Task: estimate the HSE06 on r²SCAN geometries result for 3C-SiC:In (F-43m, [In] = 1.8×10²¹ cm⁻³, 3.7% of C sites) (periodically repeated neutral dopants, lattice constants fixed at the undoped r2SCAN values, no SOC) (remark: not checked against measurements).
Answer: computed mean energy of the second-lowest majority-spin In p level in the gap (above the valence band edge) 2.25 eV, computed bottom of the second-lowest majority-spin In p level in the gap (above the valence band edge) 2.25 eV, computed top of the second-lowest majority-spin In p level in the gap (above the valence band edge) 2.25 eV, filling of the second-lowest majority-spin In p level in the gap 100 % and share on In of the second-lowest majority-spin In p level in the gap 29 %